Formula & Symmetry & System & Method & Result \\
\hline
Ti3Pt & Pm-3n & - & AM05 & density of states within about 0.4 eV of the Fermi energy 1.201 states/eV per atom \\
orthorhombic Cu2LaO4S2Sb2 & No. 69 & Mn_Cu, 1 in 6 & rVV10 & density of states within about 0.4 eV of the Fermi energy 0.277 states/eV per atom; spin polarisation in the vicinity of the Fermi level 43.10 %; total magnetization of the cell 2.984 μ_B; maximum site-projected spin moment 3.045 μ_B \\
rhombohedral Fe8GaSc3 & No. 160 & - & PBEsol & density of states within about 0.4 eV of the Fermi energy 0.848 states/eV per atom; spin polarisation in the vicinity of the Fermi level -4.73 %; shear modulus (VRH average) 76.23 GPa; modulus of elasticity (Hill average) 197.7 GPa; C11 270.0 GPa; C12 112.8 GPa \\
rhombohedral BiCa2Pd3 & No. 166 & - & r2SCAN & density of states within about 0.4 eV of the Fermi energy 0.440 states/eV per atom \\
tau-AlMn & No. 123 & Cd_Al, 1 in 16 & r²SCAN+rVV10 & density of states within about 0.4 eV of the Fermi energy 0.546 states/eV per atom; spin polarisation in the vicinity of the Fermi level -37.68 %; maximum site-projected spin moment 3.062 μ_B \\
Au14CuGe & Amm2 & neutral Au vacancy (site 3 of 7), 32-atom cell & MS-B86bl & density of states within about 0.4 eV of the Fermi energy 0.315 states/eV per atom \\
tetragonal Cu2PS4 & No. 121 & Sb_P, 1 in 8 & r2SCAN & density of states within about 0.4 eV of the Fermi energy 0.694 states/eV per atom \\
hexagonal AuIn3Pd5 & No. 193 & neutral V_Au, 36-atom cell & AM05 & density of states within about 0.4 eV of the Fermi energy 0.364 states/eV per atom \\
orthorhombic AuCaIn & No. 62 & - & HSE12 & density of states within about 0.4 eV of the Fermi energy 0.328 states/eV per atom \\
monoclinic HfSi2 & No. 15 & - & HSE06 & density of states within about 0.4 eV of the Fermi energy 0.213 states/eV per atom \\
monoclinic AsTa9Te17 & No. 8 & - & HISS & density of states within about 0.4 eV of the Fermi energy 0.286 states/eV per atom \\
D019 Ir3W & No. 194 & Ta_W, 16.7% Ta & PBEsol & density of states within about 0.4 eV of the Fermi energy 0.517 states/eV per atom \\